At the hybrid DFT (HSE06) level, Bi8MgCa15I8 in Pc shows a calculated bandgap energy of 1.6 eV.
According to DFT-LDA, the (100) surface of orthorhombic MgSiN2 in Pna21 has an E_vac − E_VBM of 5.1 eV.
At the DFT (r2SCAN) level, AlCo6Fe5 in Immm shows an energy cost of the most favourable interchange of two atoms of different species of -0.06 eV.
At the DFT (r2SCAN) level, Ti4Co7Si4 in R3m (remark: the magnetic order is undecided) shows a net magnetization of 0.3 Bohr magnetons per atom.
At the DFT (r2SCAN) level, the (0001) Sc6Tl2Sb3Te6 surface in P6_3/mcm shows an E_vac − E_F of 3.9 eV.
According to DFT (r2SCAN), the (01-15) Ta2LaO6 surface in R32 has a surface formation energy of 1.2 J/m^2.
At the r²SCAN+U level, Ti3V2W(PO4)6 in R3 shows a volume of 12 Å^3/atom.
At the DFT (r2SCAN) level, OsGaO4 in C2/m shows a rigidity modulus of 82 GPa and a Young modulus of 216 GPa.
At the HSE06+D3 level, Hf3Bi4S12 in C2/m shows a calculated bandgap energy of 1.6 eV.
According to DFT (r2SCAN), the (0001) ReMg2B4F surface in R-3m has a surface formation energy of 0.2 J/m^2.
At the hybrid DFT (HSE06) level, Tl2Cd7Te10 in C2 shows a calculated bandgap energy of 1.0 eV.
At the DFT (r2SCAN) level, HgSc2B3 in P-3m1 shows a mass per unit volume of 6.89 g/cc, an atomisation energy per atom of 5.25 eV per atom and a DOS at E_F of 0.446 per eV per atom.